DFT results

We ran r2SCAN+rVV10 on BMe3 adsorbed on TiN(111), with a full layer of NH in the places of the next N (non-dissociative adsorption, θ = 1.08 nm⁻²) (remark: an idealized termination) and found that its net Bader charge of the adsorbate is -0.01 e and its work function shift upon adsorption is 0.00 eV.
When CH₃CH₂CH₂C on Co/Si-terminated CoSi(100) is calculated with rev-vdW-DF2, the net Bader charge of the adsorbate is -1.50 e, the change in work function due to adsorption of one adsorbate per 1.17 nm² is -0.50 eV and the upper end of the adsorbate's harmonic vibrational spectrum is 3020 cm⁻¹.
We ran rev-vdW-DF2 on C₂H₆ on O/Ru(0001) at an O precoverage of 11.8 atoms/nm² (periodic surface cell of 1.02 square nanometres) and found that its net Bader charge of the adsorbate is 0.01 e, its adsorbate-induced work function change is -0.11 eV and its upper end of the adsorbate's harmonic vibrational spectrum is 3015 cm⁻¹.
When Mo(NMe2)4 adsorbed on β-Si3N4(0001) with 6.0 NH2 and 6.0 NH per nm² (coverage 0.67 per nm², intact) is calculated with r2SCAN+rVV10, the net Bader charge of the adsorbate is -0.01 e and the vacuum level shift ΔE_vac due to adsorption is 0.07 eV.